Calculated properties

In4AlGaP4Sb2 in P1, triclinic, at the lattice parameters of In4AlGaAs4Sb2 by rev-vdW-DF2 -> calculated electronic band gap 0.00 eV